We ran r2SCAN+rVV10 on SnZrO$_4$ [Cmmm] and found that its lattice contribution to the thermal conductivity along a at 300 K (Boltzmann transport, r2SCAN functional) is 25.02 W/m·K, its lattice contribution to the thermal conductivity along b at 300 K (Boltzmann transport, r2SCAN meta-GGA) is 26.44 W/m·K, its lattice thermal conductivity along [001] at 300 K obtained by solving the BTE with r2SCAN force constants is 40.00 W/m·K, its MFP below which phonons contribute 50% of κ$_{lat}$ at 300 K (r²SCAN, BTE) is 62.4 nm, its κ$_L$ (avg., isotopically pure, 300 K, r2SCAN-BTE) is 31.37 W/m·K and its Γ$_{4ph}$/Γ$_{total}$ of heat-carrying phonons at 300 K (r2SCAN, BTE) is 3.8 %.
When PbSi$_3$Te$_4$ [R3m] is calculated with r2SCAN+rVV10, the lattice contribution to the thermal conductivity along a at 300 K (Boltzmann transport, r2SCAN functional) is 1.13 W/m·K, the lattice contribution to the thermal conductivity along b at 300 K (Boltzmann transport, r2SCAN meta-GGA) is 1.13 W/m·K, the lattice thermal conductivity along [001] at 300 K obtained by solving the BTE with r2SCAN force constants is 0.94 W/m·K, the MFP below which phonons contribute 50% of κ$_{lat}$ at 300 K (r²SCAN, BTE) is 5.6 nm, the κ$_L$ (avg., isotopically pure, 300 K, r2SCAN-BTE) is 1.07 W/m·K and the Γ$_{4ph}$/Γ$_{total}$ of heat-carrying phonons at 300 K (r2SCAN, BTE) is 14.6 %.
We ran DFT-r2SCAN on Cu2CdSnSeS3 [Cm] and found that its lattice contribution to the thermal conductivity along a at 300 K (Boltzmann transport, r2SCAN functional) is 5.85 W/m·K, its lattice contribution to the thermal conductivity along b at 300 K (Boltzmann transport, r2SCAN meta-GGA) is 5.10 W/m·K, its lattice thermal conductivity along [001] at 300 K obtained by solving the BTE with r2SCAN force constants is 5.12 W/m·K, its MFP below which phonons contribute 50% of κ$_{lat}$ at 300 K (r²SCAN, BTE) is 169.8 nm, its κ$_L$ (avg., isotopically pure, 300 K, r2SCAN-BTE) is 5.30 W/m·K and its Γ$_{4ph}$/Γ$_{total}$ of heat-carrying phonons at 300 K (r2SCAN, BTE) is 18.6 %.
When HfBaN$_2$ [P4/nmm] is calculated with DFT-r2SCAN, the lattice contribution to the thermal conductivity along a at 300 K (Boltzmann transport, r2SCAN functional) is 7.56 W/m·K, the lattice contribution to the thermal conductivity along b at 300 K (Boltzmann transport, r2SCAN meta-GGA) is 7.56 W/m·K, the lattice thermal conductivity along [001] at 300 K obtained by solving the BTE with r2SCAN force constants is 4.21 W/m·K, the MFP below which phonons contribute 50% of κ$_{lat}$ at 300 K (r²SCAN, BTE) is 14.0 nm, the κ$_L$ (avg., isotopically pure, 300 K, r2SCAN-BTE) is 6.48 W/m·K and the Γ$_{4ph}$/Γ$_{total}$ of heat-carrying phonons at 300 K (r2SCAN, BTE) is 10.9 %.
We ran DFT-r2SCAN on ScAl2CON [R-3m] and found that its lattice contribution to the thermal conductivity along a at 300 K (Boltzmann transport, r2SCAN functional) is 32.50 W/m·K, its lattice contribution to the thermal conductivity along b at 300 K (Boltzmann transport, r2SCAN meta-GGA) is 32.50 W/m·K, its lattice thermal conductivity along [001] at 300 K obtained by solving the BTE with r2SCAN force constants is 21.25 W/m·K, its MFP below which phonons contribute 50% of κ$_{lat}$ at 300 K (r²SCAN, BTE) is 96.1 nm, its κ$_L$ (avg., isotopically pure, 300 K, r2SCAN-BTE) is 28.77 W/m·K and its Γ$_{4ph}$/Γ$_{total}$ of heat-carrying phonons at 300 K (r2SCAN, BTE) is 4.0 %.
We ran DFT-r2SCAN on WLi$_4$O$_5$ [I4] and found that its lattice contribution to the thermal conductivity along a at 300 K (Boltzmann transport, r2SCAN functional) is 3.57 W/m·K, its lattice contribution to the thermal conductivity along b at 300 K (Boltzmann transport, r2SCAN meta-GGA) is 3.57 W/m·K, its lattice thermal conductivity along [001] at 300 K obtained by solving the BTE with r2SCAN force constants is 5.16 W/m·K, its MFP below which phonons contribute 50% of κ$_{lat}$ at 300 K (r²SCAN, BTE) is 26.0 nm, its κ$_L$ (avg., isotopically pure, 300 K, r2SCAN-BTE) is 4.12 W/m·K and its Γ$_{4ph}$/Γ$_{total}$ of heat-carrying phonons at 300 K (r2SCAN, BTE) is 21.4 %.
We ran DFT-r2SCAN on iron disilicide (FeSi$_2$) [Cmce] and found that its lattice contribution to the thermal conductivity along a at 300 K (Boltzmann transport, r2SCAN functional) is 26.59 W/m·K, its lattice contribution to the thermal conductivity along b at 300 K (Boltzmann transport, r2SCAN meta-GGA) is 26.92 W/m·K, its lattice thermal conductivity along [001] at 300 K obtained by solving the BTE with r2SCAN force constants is 27.23 W/m·K, its MFP below which phonons contribute 50% of κ$_{lat}$ at 300 K (r²SCAN, BTE) is 53.9 nm, its κ$_L$ (avg., isotopically pure, 300 K, r2SCAN-BTE) is 27.83 W/m·K and its Γ$_{4ph}$/Γ$_{total}$ of heat-carrying phonons at 300 K (r2SCAN, BTE) is 3.0 %. In the lab, it shows a thermal conductivity of 4 W/(m K) (β, 300 K, lattice part, n-type) and a thermal conductivity of 12 W/(m K) (ceramic, 293 K).
We ran DFT-r2SCAN on rhodium diarsenide (RhAs$_2$) [P2$_1$/c] and found that its lattice contribution to the thermal conductivity along a at 300 K (Boltzmann transport, r2SCAN functional) is 27.22 W/m·K, its lattice contribution to the thermal conductivity along b at 300 K (Boltzmann transport, r2SCAN meta-GGA) is 30.58 W/m·K, its lattice thermal conductivity along [001] at 300 K obtained by solving the BTE with r2SCAN force constants is 29.48 W/m·K, its MFP below which phonons contribute 50% of κ$_{lat}$ at 300 K (r²SCAN, BTE) is 81.0 nm, its κ$_L$ (avg., isotopically pure, 300 K, r2SCAN-BTE) is 28.55 W/m·K and its Γ$_{4ph}$/Γ$_{total}$ of heat-carrying phonons at 300 K (r2SCAN, BTE) is 5.0 %.
We ran DFT-r2SCAN on CdCa$_3$O$_4$ [Cmmm] and found that its lattice contribution to the thermal conductivity along a at 300 K (Boltzmann transport, r2SCAN functional) is 9.74 W/m·K, its lattice contribution to the thermal conductivity along b at 300 K (Boltzmann transport, r2SCAN meta-GGA) is 8.80 W/m·K, its lattice thermal conductivity along [001] at 300 K obtained by solving the BTE with r2SCAN force constants is 11.41 W/m·K, its MFP below which phonons contribute 50% of κ$_{lat}$ at 300 K (r²SCAN, BTE) is 50.6 nm, its κ$_L$ (avg., isotopically pure, 300 K, r2SCAN-BTE) is 10.14 W/m·K and its Γ$_{4ph}$/Γ$_{total}$ of heat-carrying phonons at 300 K (r2SCAN, BTE) is 12.0 %.
We ran DFT-r2SCAN on SnBeP$_2$ [I$\bar{4}$2d] and found that its lattice contribution to the thermal conductivity along a at 300 K (Boltzmann transport, r2SCAN functional) is 36.95 W/m·K, its lattice contribution to the thermal conductivity along b at 300 K (Boltzmann transport, r2SCAN meta-GGA) is 36.95 W/m·K, its lattice thermal conductivity along [001] at 300 K obtained by solving the BTE with r2SCAN force constants is 33.06 W/m·K, its MFP below which phonons contribute 50% of κ$_{lat}$ at 300 K (r²SCAN, BTE) is 431.5 nm, its κ$_L$ (avg., isotopically pure, 300 K, r2SCAN-BTE) is 42.19 W/m·K and its Γ$_{4ph}$/Γ$_{total}$ of heat-carrying phonons at 300 K (r2SCAN, BTE) is 6.5 %.
We ran DFT-r2SCAN on Zn$_4$Sn$_2$O$_{10}$ [Imm2] and found that its lattice contribution to the thermal conductivity along a at 300 K (Boltzmann transport, r2SCAN functional) is 1.99 W/m·K, its lattice contribution to the thermal conductivity along b at 300 K (Boltzmann transport, r2SCAN meta-GGA) is 2.27 W/m·K, its lattice thermal conductivity along [001] at 300 K obtained by solving the BTE with r2SCAN force constants is 2.69 W/m·K, its MFP below which phonons contribute 50% of κ$_{lat}$ at 300 K (r²SCAN, BTE) is 22.3 nm, its κ$_L$ (avg., isotopically pure, 300 K, r2SCAN-BTE) is 2.33 W/m·K and its Γ$_{4ph}$/Γ$_{total}$ of heat-carrying phonons at 300 K (r2SCAN, BTE) is 20.4 %.
When alpha-copper(I) gallium oxide is calculated with DFT-r2SCAN, the lattice contribution to the thermal conductivity along a at 300 K (Boltzmann transport, r2SCAN functional) is 23.43 W/m·K, the lattice contribution to the thermal conductivity along b at 300 K (Boltzmann transport, r2SCAN meta-GGA) is 23.43 W/m·K, the lattice thermal conductivity along [001] at 300 K obtained by solving the BTE with r2SCAN force constants is 42.21 W/m·K, the MFP below which phonons contribute 50% of κ$_{lat}$ at 300 K (r²SCAN, BTE) is 126.3 nm, the κ$_L$ (avg., isotopically pure, 300 K, r2SCAN-BTE) is 30.21 W/m·K and the Γ$_{4ph}$/Γ$_{total}$ of heat-carrying phonons at 300 K (r2SCAN, BTE) is 14.7 %.
We ran DFT-r2SCAN on Zn3BeS4 [R3m] and found that its lattice contribution to the thermal conductivity along a at 300 K (Boltzmann transport, r2SCAN functional) is 19.16 W/m·K, its lattice contribution to the thermal conductivity along b at 300 K (Boltzmann transport, r2SCAN meta-GGA) is 19.16 W/m·K, its lattice thermal conductivity along [001] at 300 K obtained by solving the BTE with r2SCAN force constants is 16.74 W/m·K, its MFP below which phonons contribute 50% of κ$_{lat}$ at 300 K (r²SCAN, BTE) is 158.2 nm, its κ$_L$ (avg., isotopically pure, 300 K, r2SCAN-BTE) is 19.62 W/m·K and its Γ$_{4ph}$/Γ$_{total}$ of heat-carrying phonons at 300 K (r2SCAN, BTE) is 11.2 %.
When copper(I) tetrathiophosphate (Cu$_3$PS$_4$) [Pmn2$_1$] is calculated with DFT-r2SCAN, the lattice contribution to the thermal conductivity along a at 300 K (Boltzmann transport, r2SCAN functional) is 4.41 W/m·K, the lattice contribution to the thermal conductivity along b at 300 K (Boltzmann transport, r2SCAN meta-GGA) is 4.12 W/m·K, the lattice thermal conductivity along [001] at 300 K obtained by solving the BTE with r2SCAN force constants is 5.87 W/m·K, the MFP below which phonons contribute 50% of κ$_{lat}$ at 300 K (r²SCAN, BTE) is 146.8 nm, the κ$_L$ (avg., isotopically pure, 300 K, r2SCAN-BTE) is 4.82 W/m·K and the Γ$_{4ph}$/Γ$_{total}$ of heat-carrying phonons at 300 K (r2SCAN, BTE) is 12.7 %.
When GePo$_2$O$_6$ [P2$_1$/c] is calculated with DFT-r2SCAN, the lattice contribution to the thermal conductivity along a at 300 K (Boltzmann transport, r2SCAN functional) is 7.18 W/m·K, the lattice contribution to the thermal conductivity along b at 300 K (Boltzmann transport, r2SCAN meta-GGA) is 2.87 W/m·K, the lattice thermal conductivity along [001] at 300 K obtained by solving the BTE with r2SCAN force constants is 3.98 W/m·K, the MFP below which phonons contribute 50% of κ$_{lat}$ at 300 K (r²SCAN, BTE) is 33.2 nm, the κ$_L$ (avg., isotopically pure, 300 K, r2SCAN-BTE) is 4.55 W/m·K and the Γ$_{4ph}$/Γ$_{total}$ of heat-carrying phonons at 300 K (r2SCAN, BTE) is 6.1 %.
We ran DFT-r2SCAN on Y$_2$PbTe$_4$ [P2/m] and found that its lattice contribution to the thermal conductivity along a at 300 K (Boltzmann transport, r2SCAN functional) is 1.12 W/m·K, its lattice contribution to the thermal conductivity along b at 300 K (Boltzmann transport, r2SCAN meta-GGA) is 1.46 W/m·K, its lattice thermal conductivity along [001] at 300 K obtained by solving the BTE with r2SCAN force constants is 0.99 W/m·K, its MFP below which phonons contribute 50% of κ$_{lat}$ at 300 K (r²SCAN, BTE) is 18.4 nm, its κ$_L$ (avg., isotopically pure, 300 K, r2SCAN-BTE) is 1.15 W/m·K and its Γ$_{4ph}$/Γ$_{total}$ of heat-carrying phonons at 300 K (r2SCAN, BTE) is 11.2 %.
We ran r2SCAN+rVV10 on In$_2$SrAs$_2$ [P6$_3$/mmc] (remark: without scattering by electrons) and found that its lattice contribution to the thermal conductivity along a at 300 K (Boltzmann transport, r2SCAN functional) is 5.96 W/m·K, its lattice contribution to the thermal conductivity along b at 300 K (Boltzmann transport, r2SCAN meta-GGA) is 5.96 W/m·K, its lattice thermal conductivity along [001] at 300 K obtained by solving the BTE with r2SCAN force constants is 4.38 W/m·K, its κ$_L$ (avg., isotopically pure, 300 K, r2SCAN-BTE) is 5.44 W/m·K and its κ$_L$ along the highest-κ direction at 300 K (r2SCAN, BTE) is 5.96 W/m·K.
When Ti$_2$Zn$_3$O$_7$ [Cmc2$_1$] is calculated with DFT-r2SCAN, the lattice contribution to the thermal conductivity along a at 300 K (Boltzmann transport, r2SCAN functional) is 2.70 W/m·K, the lattice contribution to the thermal conductivity along b at 300 K (Boltzmann transport, r2SCAN meta-GGA) is 3.05 W/m·K, the lattice thermal conductivity along [001] at 300 K obtained by solving the BTE with r2SCAN force constants is 2.96 W/m·K, the MFP below which phonons contribute 50% of κ$_{lat}$ at 300 K (r²SCAN, BTE) is 15.7 nm, the κ$_L$ (avg., isotopically pure, 300 K, r2SCAN-BTE) is 2.91 W/m·K and the Γ$_{4ph}$/Γ$_{total}$ of heat-carrying phonons at 300 K (r2SCAN, BTE) is 11.3 %.
We ran DFT-r2SCAN on Cd$_6$GeO$_8$ [Fm$\bar{3}$m] and found that its lattice contribution to the thermal conductivity along a at 300 K (Boltzmann transport, r2SCAN functional) is 4.98 W/m·K, its lattice contribution to the thermal conductivity along b at 300 K (Boltzmann transport, r2SCAN meta-GGA) is 4.98 W/m·K, its lattice thermal conductivity along [001] at 300 K obtained by solving the BTE with r2SCAN force constants is 4.98 W/m·K, its MFP below which phonons contribute 50% of κ$_{lat}$ at 300 K (r²SCAN, BTE) is 57.2 nm, its κ$_L$ (avg., isotopically pure, 300 K, r2SCAN-BTE) is 5.05 W/m·K and its Γ$_{4ph}$/Γ$_{total}$ of heat-carrying phonons at 300 K (r2SCAN, BTE) is 8.6 %.
We ran DFT-r2SCAN on GaInAg$_2$Te$_2$Se$_2$ [C2] and found that its lattice contribution to the thermal conductivity along a at 300 K (Boltzmann transport, r2SCAN functional) is 0.83 W/m·K, its lattice contribution to the thermal conductivity along b at 300 K (Boltzmann transport, r2SCAN meta-GGA) is 0.62 W/m·K, its lattice thermal conductivity along [001] at 300 K obtained by solving the BTE with r2SCAN force constants is 0.73 W/m·K, its MFP below which phonons contribute 50% of κ$_{lat}$ at 300 K (r²SCAN, BTE) is 20.1 nm, its κ$_L$ (avg., isotopically pure, 300 K, r2SCAN-BTE) is 0.73 W/m·K and its Γ$_{4ph}$/Γ$_{total}$ of heat-carrying phonons at 300 K (r2SCAN, BTE) is 28.6 %.
We ran DFT-r2SCAN on InPd$_2$O$_4$ [I4$_1$/a] (remark: without scattering by electrons; metallic, and in good metals electrons carry most of the heat; the lattice part leaves out scattering by electrons, so may be too high) and found that its lattice contribution to the thermal conductivity along a at 300 K (Boltzmann transport, r2SCAN functional) is 7.07 W/m·K, its lattice contribution to the thermal conductivity along b at 300 K (Boltzmann transport, r2SCAN meta-GGA) is 7.07 W/m·K, its lattice thermal conductivity along [001] at 300 K obtained by solving the BTE with r2SCAN force constants is 4.82 W/m·K, its κ$_L$ (avg., isotopically pure, 300 K, r2SCAN-BTE) is 6.43 W/m·K and its κ$_L$ along the highest-κ direction at 300 K (r2SCAN, BTE) is 7.07 W/m·K.
We ran DFT-r2SCAN on pyrochlore dysprosium stannate and found that its lattice contribution to the thermal conductivity along a at 300 K (Boltzmann transport, r2SCAN functional) is 3.45 W/m·K, its lattice contribution to the thermal conductivity along b at 300 K (Boltzmann transport, r2SCAN meta-GGA) is 3.45 W/m·K, its lattice thermal conductivity along [001] at 300 K obtained by solving the BTE with r2SCAN force constants is 3.45 W/m·K, its MFP below which phonons contribute 50% of κ$_{lat}$ at 300 K (r²SCAN, BTE) is 60.8 nm, its κ$_L$ (avg., isotopically pure, 300 K, r2SCAN-BTE) is 3.46 W/m·K and its Γ$_{4ph}$/Γ$_{total}$ of heat-carrying phonons at 300 K (r2SCAN, BTE) is 17.3 %.
When AlZnAsS [R3m] is calculated with DFT-r2SCAN, the lattice contribution to the thermal conductivity along a at 300 K (Boltzmann transport, r2SCAN functional) is 17.56 W/m·K, the lattice contribution to the thermal conductivity along b at 300 K (Boltzmann transport, r2SCAN meta-GGA) is 17.56 W/m·K, the lattice thermal conductivity along [001] at 300 K obtained by solving the BTE with r2SCAN force constants is 17.53 W/m·K, the MFP below which phonons contribute 50% of κ$_{lat}$ at 300 K (r²SCAN, BTE) is 181.3 nm, the κ$_L$ (avg., isotopically pure, 300 K, r2SCAN-BTE) is 18.10 W/m·K and the Γ$_{4ph}$/Γ$_{total}$ of heat-carrying phonons at 300 K (r2SCAN, BTE) is 11.5 %.
When Li2InAlTe4 [I-4] is calculated with DFT-r2SCAN, the lattice contribution to the thermal conductivity along a at 300 K (Boltzmann transport, r2SCAN functional) is 4.41 W/m·K, the lattice contribution to the thermal conductivity along b at 300 K (Boltzmann transport, r2SCAN meta-GGA) is 4.41 W/m·K, the lattice thermal conductivity along [001] at 300 K obtained by solving the BTE with r2SCAN force constants is 6.12 W/m·K, the MFP below which phonons contribute 50% of κ$_{lat}$ at 300 K (r²SCAN, BTE) is 118.3 nm, the κ$_L$ (avg., isotopically pure, 300 K, r2SCAN-BTE) is 5.10 W/m·K and the Γ$_{4ph}$/Γ$_{total}$ of heat-carrying phonons at 300 K (r2SCAN, BTE) is 15.8 %.